compound  symmetry  case  functional  remark  result
Ti(CH3NCH2)(N(CH3)2)Cl2 adsorbed on Si-terminated C54-TiSi2(111)  -  -  rev-vdW-DF2  -  maximum Ti-N bond length within the adsorbate 2.39 angstrom; intra-adsorbate C–N bond length 1.48 angstrom; maximum Ti-Cl bond length within the adsorbate 2.36 angstrom
gaseous WO2Cl2⁺  -  doublet, cation of: dichlorodioxotungsten  ωB97X-D3(BJ)  -  shortest W–O bond length (central atom to ligand) 1.671 angstrom; longest W–O distance from the central atom to a ligand 1.815 angstrom; central atom–ligand distance d(W–Cl) 2.184 angstrom; Cl-W-Cl bond angle 114 degrees; smallest Cl–W–O bond angle 110 degrees; ∠(Cl–W–O)_max 112 degrees
SiFCH3* dissociation to CH3* + SiF* on Si-terminated MoSi2(112) (tetragonal phase)  -  -  optB88-vdW//rev-vdW-DF2  not checked against measurements; the surface itself rearranges  reaction energy E_rxn, non-interacting separate adsorbates 0.01 eV
monoclinic hafnium oxide  -  H interstitial, with the pure elements as reservoirs  HSE  a lower state may be missing; not checked against measurements  energy of defect formation with the Fermi level at the gap centre 0.20 eV; most stable charge state with the Fermi level at midgap 1 e; defect formation energy at the valence band maximum (q = +1) -2.64 eV; defect formation energy at the valence band maximum (q = -1) 5.46 eV
deposition of Mo(s) from MoCl5(g) and 5/4 N2H4(g), releasing 5/4 N2(g) and 5 HCl(g)  -  -  optB88-vdW//rev-vdW-DF2  this method missed its lab check, putting depositions too far uphill  reaction energy (electronic) 0.60 eV; reaction free energy ΔG(T = 200 °C, pi = 1 bar for each gas) -2.49 eV; reaction free energy ΔG(T = 300 °C, pi = 1 bar for each gas) -3.01 eV; reaction free energy ΔG(T = 400 °C, pi = 1 bar for each gas) -3.53 eV
the gas-phase dissociative electron attachment e⁻ + GeCl2 → GeCl + Cl⁻  -  -  ωB97M-V//ωB97X-D3(BJ)  not checked against measurements  thermochemical onset at 0 K 0.48 eV
(0001)-oriented α-Al2O3 with its surface hydroxylated to 15.3 bridging OH per nm²  -  F atom (bonded to W; accepting an H bond from O; one of 4 alike) of intact adsorbed WOF4, coverage 0.73 per nm²  r2SCAN ΔSCF on r2SCAN+rVV10 geometries  not checked against measurements  initial-state term of ΔEB(F 1s) relative to F attached to W in WOF4 gas -1.18 eV
underdense amorphous InGaZnO4 of density 4.75 g/cm³  -  Zn atom (with a share of the trapped electrons; neighbours O at 1.95, 2.04 and 2.04 Å; nearest metal Ga at 2.55 Å; 1.67 Å from the defect) at an O vacancy (charge 0; the missing O was bonded to 1 Ga and 2 Zn; nearest metals Ga at 1.5 Å, Zn at 1.7 Å, Zn at 2.8 Å, In at 3.1 Å and Ga at 3.6 Å)  r²SCAN  not checked against measurements; a learned potential made the glass; with the core hole its sign may differ  initial-state Zn 1s core-level shift (CLS) from the mean Zn binding energy in the defect-free film 0.56 eV; Zn 1s binding energy shift in the initial-state approximation, relative to the same atom without the defect 0.71 eV
silicon (Si)  -  defect pair of a N interstitial and a Sb substitutional, net spin 0 μB at charge +2 and 1 μB at charge +1  DD-r2SCAN  such values missed their lab check  full width at half maximum of the emission band at 0 K for electron capture at charge +2 0.05 eV
InAs  F-43m  C on As's site at the intrinsic stacking fault on (111), charge -1  r²SCAN  -  Bader charge of C at the site nearest the fault plane -1.36 e; nearest-neighbor distance of C on the site nearest the fault plane 2.238 angstrom; Bader charge on C in the bulk-like region far from the fault -1.36 e; shortest bond length of C in the bulk-like region away from the fault 2.236 angstrom
first transition structure for hydrolytic Si–N bond scission aided by H3PO4 in Si(NHSiH3)(OH)2-NHSiH3 (a molecular model of silicon nitride) in aqueous medium  -  3 further explicit waters, etchant at 1 mol/L, associative path; at this point: Si-O forms  B3LYP-D4/C-PCM  -  Si–N distance to the leaving group 1.887 angstrom; imag. freq. (abs. value) 121 cm^-1; Si···O distance for the bond being formed 2.319 angstrom; angle between the forming bond and the leaving-group bond 177 degrees
rutile germanium dioxide  P42/mnm  defect pair of an O monovacancy and a Ge monovacancy, in its lowest form at each charge  HSE  the supercell may bias an open shell's anisotropy; not checked against measurements  ΔE_form at ε_vol = -1.5% (hydrostatic), q = -1, EF at VBM 120 meV; ΔE_form at ε_vol = +1.5% (hydrostatic), q = -1, EF at VBM -145 meV; E_form(ε_biax = -2%) − E_form(ε_biax = 0), (001) plane, q = -1, EF = EV 318 meV; E_form(ε_biax = +2%) − E_form(ε_biax = 0), (001) plane, q = -1, EF = EV -446 meV; ΔE_form (-1% strain, uniaxial stress ∥ [100], q = -1, EF at VBM, most stable orientation) 44 meV; ΔE_form (+1% strain, uniaxial stress ∥ [100], q = -1, EF at VBM, most stable orientation) -62 meV